First-principles data

According to HSE06, Bi incorporated on the In sublattice (Bi_In) (11-fold site) in trigonal In3Ni2 (P-3m1) (substitution level 1/18) (remark: doubtful: the average over energy may be far from the value at the Fermi level itself, and can even change the other way) has a DOS near EF (about ±0.4 eV) of 0.263 states/eV per atom.
According to LAK, tetragonal N5Nb4 (I4/m) has a DOS near EF (about ±0.4 eV) of 0.218 states/eV per atom.
According to GAM, the neutral Ba vacancy (V_Ba) in infinite-layer BaCuO2 (calculated in a cell of 32 atoms) has a DOS near EF (about ±0.4 eV) of 0.717 states/eV per atom.
At the r2SCAN+D3(BJ)-ATM level, rhombohedral AuCNb2 (R-3m) shows a DOS near EF (about ±0.4 eV) of 0.488 states/eV per atom.
According to r2SCAN-L, Au substituting for Pt (next to 3 Ca, 4 Pt, 3 Sn and 1 Y) in CaYPt4Sn2 (P-6m2) (1 in 16) has a DOS near EF (about ±0.4 eV) of 0.462 states/eV per atom.
According to BLYP, orthorhombic CrHfSi (Pnma) has a DOS near EF (about ±0.4 eV) of 0.700 states/eV per atom.
According to LDA, the neutral Cu vacancy (V_Cu) (next to 2 Au, 3 Cu and 5 Sn) in triclinic AuCu5Sn4 (P1) (calculated in a cell of 30 atoms) has a DOS near EF (about ±0.4 eV) of 0.335 states/eV per atom.
According to r2SCAN, triclinic MnS4V (P-1) has a DOS near EF (about ±0.4 eV) of 0.338 states/eV per atom, a spin polarisation of the electronic states near the Fermi level of 80.92 % and a largest single-site spin moment (m_max) of 3.191 Bohr magnetons.